When Sr2FePtSn6 (Amm2) is calculated with BEEF-vdW, the formation enthalpy is -0.37 eV atom⁻¹.
When Sn substituting for Ga in GaAl2BN4 (I-4) (1 in 5) is calculated with N12 (remark: doubtful: the moment doesn't fit the electron count, so bands are partly filled on this k-mesh), the cell spin magnetic moment is 0.559 Bohr magnetons and the maximum local spin moment is 0.022 Bohr magnetons.
We ran rVV10 on As substituting for Se (site 6 of 7) in Hf4Se7Te (P3m1) (1 in 21) and found that its D(E) averaged from about 0.4 eV below to about 0.4 eV above E_F is 0.205 states/eV per atom.
We ran DFT-r2SCAN on a H-on-O substitution (H_O) (site 1 of 4) in TaVO5 (Pnma) (1 in every 20 substituted) and found that its substitution energy E_sub is 4.47 eV.
We ran PET-OMat-S (machine-learned potential) on a neutral P vacancy (next to 2 Al and 2 In) in InAl7P3As5 (Cm) (48-atom cell, from the pure elements) and found that its E_f is 2.64 eV.
When ordered CdSe0.25Te0.75 (Amm2) is calculated with DFT-r2SCAN, the electron band mass is 0.09 m0.
We ran DFT-PBEsol on a Ga-on-Si substitution (GaSi) in Cu2HgSiSe4 (Pmn2_1) (1 in every 4 substituted) and found that its substitution energy E_sub is -0.19 eV.
When zinc-blende InP (F-43m) is calculated with evGW0@r2SCAN, the calculated E_g is 1.41 eV. Experimentally, it has a band gap of 1.35 eV (300 K).